{"compound": "H-terminated Ge(111)", "system": "reaction SiH3CH3(g) + H* → SiH2CH3* + H2(g) (exchange with a surface group; the two bonds swap partners) at a surface Ge atom, A = 1.25 nm² per surface cell", "method": "ωB97M-V//r2SCAN+rVV10 with a CCSD(T) cluster correction", "remark": "not checked against measurements", "energy barrier measured from the adsorbed state [eV]": 2.60, "transition-state energy relative to the separated reactants [eV]": 2.37, "reverse barrier from the adsorbed products [eV]": 2.78, "overall reaction barrier, maximum energy rise from any state to a subsequent state, including product desorption [eV]": 2.60}
{"compound": "Si(100)-(2×1), with one H on each dimer atom", "system": "etch step (*Si)2(*SiH)Si• + Cl2(g) → (*Si)2(*SiH)SiCl + Cl(g) (the dangling bond taking Cl from Cl2), 1.18 nm² cell", "method": "transition-state theory on r2SCAN+rVV10", "remark": "this method missed its lab check on barriers; semilocal DFT tends to lower or remove radicals' barriers; without the halogen atom's spin-orbit coupling", "log₁₀ of the barrier-crossing rate (s⁻¹ per free site) from the gas phase at 250 °C and 1 Torr": 4.1, "log₁₀ of the barrier-crossing rate (s⁻¹ per free site) from the gas phase at 600 °C and 1 Torr": 3.6}
{"compound": "H interstitial in an amorphous In-Sn mixed oxide (In:Sn = 1:1 by moles of metal)", "system": "averaged across sites", "method": "DD-PBE0", "remark": "a learned potential made the glass; leaves out levels buried in the valence band, so may be too shallow", "filled Kohn-Sham level of H relative to the conduction band minimum, charge -1 [eV]": -2.38}
{"compound": "In dangling bond (backed by two P and one O) with Si in place of the In near the interface of Al2O3 on In-terminated InP(001)", "system": "InP side of interface 2 with Al2O3 (lower InP(001) face, cation-terminated), distance 0.3 Å", "method": "DFT-HSE06", "remark": "one site in one model; a metastable level; a nearby site is lower; a lower state of another sort isn't counted; this method missed its lab check", "E(0/-1) − E_V, with E_V of InP [eV]": 1.28}
{"compound": "NH2/NH-terminated β-Si3N4(0001) (6.0 NH2/nm², 6.0 NH/nm²)", "system": "etch step (*N)2(*NH)SiBr + HF(g) → (*N)2(*NH)SiF + HBr(g) (HF replacing Br), simulation cell of 1.50 nm²", "method": "rev-vdW-DF2//r2SCAN+rVV10", "remark": "r2SCAN+rVV10 missed its lab check on barriers", "activation energy E_a with respect to the adsorbed reactant state [eV]": 1.49}
{"compound": "H2O(ads) → OH(ads) + H(ads) on HfSi(210) (Si termination, b < c < a setting)", "method": "rev-vdW-DF2", "r(O···H) of the scissile bond in the transition structure [Å]": 1.37, "rigid-slab imaginary frequency at the first-order saddle point, given as a positive number [cm⁻¹]": 1119, "net Bader charge of the adsorbate at the transition state [e]": -0.53, "ΔZPE‡ (forward) [eV]": -0.19}
{"compound": "BN", "space_group": "F-43m", "system": "Si on B's site next to a vacancy of B, charge -1, spin 1/2, about Cs symmetry", "method": "r2SCAN on HSE06 geometries", "total spin-up minus spin-down population of the B atoms [electrons]": -0.03, "total spin-up minus spin-down population of the N atoms [electrons]": 1.02, "total spin-up minus spin-down population of the Si atoms [electrons]": 0.00}
{"compound": "slab model of the orthorhombic Pbcn Hf0.5Zr0.5O2 (100) surface (free-standing, 6 cation layers)", "system": "orientation given for a 4.9 Å × 5.7 Å × 5.2 Å cell, alternating hafnium and zirconium planes, biaxial strain ε = -3%, bare surfaces", "method": "HSE06 on r2SCAN+rVV10 geometries", "remark": "not checked against measurements; it may have no barrier to the lower form; only metastable", "γ_surf (mean of both faces, relative to the equally strained crystal) [J/m^2]": 2.01, "relative energy (unstrained monoclinic P21/c bulk taken as zero) [meV per cation]": 714.4, "abs. face-to-face vacuum-level offset [eV]": 0.27}